First-principles data

LaLuO3 (space group Pnma), F on O's site, site 4c at 0.45 0.25 0.62, in the growth that favours it most by r2SCAN with HSE06 band edges (remark: further charges may be stable) => defect formation enthalpy with the Fermi energy at midgap -0.57 eV
HfSiO4 (hafnium silicate) (space group I4_1/amd), F_{O}-Ti_{Hf} associate by r2SCAN (remark: some electrons of F_O–Ti_Hf(-4) may be the host's own) => E(4-/3-) - E_VBM 6.05 eV
Cu3Al (space group Pmmn), single ruthenium impurity atom by r2SCAN (remark: it replaces Cu) => solution energy referenced to the solute chemical potential at saturation 1.01 eV, change in volume on solute incorporation 2.8 Å³ per solute atom
CeS2I2 (space group P-1) by HSE06 => calculated E_g (1L) 1.83 eV
α-sodium aluminum hexahydride, (010) face, H termination above H, from the bulk band edges by HSE06 => E_vac − E_VBM 5.69 eV
Ga2Te3 (space group Cc), I on Te's site, site 4a at 0.13 0.42 0.36 by r2SCAN+rVV10 with HSE06 band edges => E(0/+) - E_VBM 1.08 eV, donor ionization energy (0/+) 0.27 eV, acceptor ionization energy (-/0) 1.11 eV, E_CBM - E(-/0) 0.24 eV
SrAl2GeO6 (space group C2/c), N_{O} center, 8f (0.14, 0.21, 0.7) by r2SCAN with HSE06 band edges => E(0/+) - E_VBM 1.16 eV, donor ionization energy (0/+) 4.46 eV, acceptor ionization energy (-/0) 2.76 eV, E_CBM - E(-/0) 2.86 eV
C5H6N3NaO7 (space group P2_1/m), (100) face, 2 H termination above H2O4, from the bulk band edges by r2SCAN+rVV10 => electron affinity 3.89 eV
ordered SrAu2Ge1.5Si0.5 (space group P-4m2), (001) face, half a plane of Sr termination above Au by r2SCAN => electron work function 2.03 eV
ordered Ba1.5Ca0.5Si (space group Ibam), (011) face, Si termination above Ba by r2SCAN => direction-averaged surface stress (tensile positive) 0.2 N/m
Ba2TbNbO6 (space group I4/m), (100) face, O termination above O and Ba2TbNbO2 by r2SCAN => outward relaxation of surface O atoms relative to the slab center -0.37 Å
SmFe3(BO3)4 (space group R32), (11-23) surface, ending in O over 2 O and B and, on the other side, ending in O over 2 O, O and Sm by r2SCAN+U => average surface energy 1.05 J/m^2, occupied surface-state level above the bulk VBM 0.69 eV, depth of empty surface states below the conduction band minimum 0.55 eV, average isotropic surface stress (positive = tensile) 1.2 N/m
ordered Mg0.5Zn0.5Se (space group I-42d), neutral V_{Mg} center, Mg-rich chemical potentials by r2SCAN+rVV10 => change in total magnetic moment 0.0 μ_B
UCr2Al20 (space group Fd-3m), (100) face, half a plane of Al termination above Al and, on the other side, half a plane of Al termination above 2 Al by r2SCAN => average surface energy 1.28 J/m^2, average isotropic surface stress (positive = tensile) 1.7 N/m
AlN, Br migration by the interstitial mechanism, wurtzite, charge -1 by RPA+ on r2SCAN's orbitals (remark: r2SCAN's barrier changed by +0.30 eV from the smaller supercell to the larger, so it may not be converged in the cell's size; this method missed its lab check) => barrier height for (0 0 1) in-plane migration 1.38 eV
tetragonal zinc diphosphide, (001) face, Zn termination above P, from the bulk band edges by HSE06 => electron affinity 3.19 eV